First-principles data

crystal, case, method, remark, electronic energy of the quartet relative to the doublet [eV]
gaseous Cr(CO)4(PF3)⁺, "doublet, cation of: tetracarbonyl(trifluorophosphine)chromium", PBE0-D3(BJ)//ωB97X-D3(BJ), a ground state's spin is unsure, 0.04